We ran PBE+D3(BJ) on a nanosheet of Sb₂STe₂ (#160) (2L) (remark: doubtful) and found that its electron affinity is 5.35 eV.
We ran GGA-PBEsol on FePdNi (Imm2) and found that its average volume per atom is 12.2 Å^3/atom.
When LaCN₂Cl (#11) is calculated with GGA-PBEsol, the heat of formation is -1.34 eV per atom.
When a neutral vacancy on the Ga sublattice (V_Ga) (site 1 of 2) in ordered Ga₁.₅Al₀.₅BP₃ (#8) (periodic cell with 36 atoms) is calculated with TASK (remark: doubtful), the total spin moment ms of the cell is 0.222 μB and the maximum atom-resolved spin moment is 0.042 μB.
We ran GGA-PBE on the (11-20) surface of HfMoN2 (P-6m2) (7.4 Å film) and found that its N(E) within ~0.2 eV of EF is 0.656 states/eV per atom.
When Sr3In (Fm-3m) is calculated with PET-MAD-S 1.6 (machine-learned potential), the Hill shear modulus is 7.18 GPa, the E_Hill is 19.29 GPa, the single-crystal elastic constant C11 is 22.55 GPa, the single-crystal elastic constant C12 is 19.31 GPa, the single-crystal elastic constant C44 is 16.96 GPa and the Poisson's ratio νH in the Hill approximation is 0.342.
We ran GGA-PBEsol on SnHfGeSiO₈ (#6) and found that its volumetric mass density is 6.982 g/cm³, its nearest-neighbor distance averaged over all atoms is 1.902 Å, its a is 4.521 Å, its b-axis lattice constant is 3.015 Å, its lattice parameter c is 9.178 Å and its ∠(a, c) of the conventional cell is 90.43 degrees.
When the (110) surface of Pt2CuZn (Fm-3m) (8.5 Å film) is calculated with GGA-PBEsol, the E_surf is 1.78 J/m2.
When B1 yttrium mononitride(110) (8.7-Å-thick slab) is calculated with GGA-PBEsol, the vacuum work function is 2.68 eV.
We ran optB86b-vdW on RuRhAl₂ (#123) and found that its computed band gap Eg is 0.00 eV.
When a nanosheet of ordered MgBr₀.₅Cl₁.₅ (#12) (1-layer slab) is calculated with PBE+D3(BJ), the ionization potential is 7.86 eV.
When Ga3As2Sb (Imm2) is calculated with AM05, the average volume per atom is 25.0 Å^3/atom.
When Mg₂ZnSi₂(001) (#13) (13.3-Å-thick slab) is calculated with GGA-PBE (remark: doubtful: it includes the strain energy of another functional's geometry), the E_surf is 0.79 J/m2.
We ran DFT-LDA on NbSnS₃Se (#8) and found that its N(E) within ~0.4 eV of EF is 0.278 states/eV per atom.
When Ta₂NbVO₁₀ (#6) is calculated with r2SCAN meta-GGA, the electron band mass is 2.66 m₀.
When CoNiSi₄(101) (#123) (6.2-Å-thick slab) is calculated with GGA-PBE (remark: doubtful: it includes the strain energy of another functional's geometry), the E_surf is 1.34 J/m2.
When Ba substituting for Rb in Rb2ZnNiCl6 (P-3) (1 in 6) is calculated with DFT-LDA, the total spin moment ms of the cell is 5 μB and the maximum atom-resolved spin moment is 1.253 μB.
When ordered TlCl₀.₅Br₀.₅(112̄0) (#166) (4.5-Å-thick slab) is calculated with HSE06 hybrid DFT, the computed band gap Eg is 4.52 eV.
We ran GGA-PBEsol on ordered Hf₀.₅Zr₀.₅O₂ (#115) and found that its computed band gap Eg is 4.22 eV.
When ordered Hf₀.₈Zr₀.₂Se₂ (#164) is calculated with PET-OMat-S+D3(BJ) (machine-learned potential), the heat of formation is -1.34 eV per atom.
We ran GGA-PBEsol on a Zn dopant on a Fe site (Zn_Fe) (site 3 of 4) in Fe₅Ni₃ (#21) (biaxially strained by +2% in the (001) plane ({110} in cubic notation), 20% replaced by zinc) and found that its a is 5.027 Å, its b-axis lattice constant is 7.319 Å, its lattice parameter c is 4.956 Å, its average of the 12 shortest interatomic distances from the doping site is 2.527 Å and its change in cell volume per atom is 1.669 %.
We ran rev-vdW-DF2 on a sheet of MoReS4 (Pmma) (3 layers) and found that its vacuum work function is 4.43 eV.
When Mg₂Sn₂As₃(112̄0) (#160) (6.1-Å-thick slab) is calculated with PET-OMAD-S (machine-learned potential), the E_surf is 0.55 J/m2.
When indium(III) antimonide(110) (13.7-Å-thick slab) is calculated with r2SCAN meta-GGA, the electron affinity is 3.82 eV. Experimentally, it has an electron affinity of 4.59 eV (single crystal, (110) face, photoelectric threshold minus gap).